Computed values

With GGA-PBEsol, we obtain for YScIn2N4 (space group No. 8) an enthalpy of formation of -0.89 eV/atom.

Calculations on SnPt3S8 (space group No. 12) with rVV10 yield a softest optical mode frequency at q = 0 (negative if unstable) of 32.63 cm⁻¹.